## WZnAl2 (I4/mmm)
OFR2 results
average volume per atom: 14.5 Å³/atom

## Ta₂NbWC₃ (R3m, No. 160)
OFR2 results
remark: doubtful: it includes the strain energy of another functional's geometry
formation energy per atom: -0.50 eV/atom

## HfNbSi2C4 (P3m1), -0.75% biaxial strain in the (0001) plane
optB88-vdW results
average volume per atom: 12.7 Å³/atom

## Ti2WNi (Fm-3m)
GGA-PBEsol results
frequency of the lowest Γ-point optical mode (negative values denote imaginary frequencies): 190.6 cm-1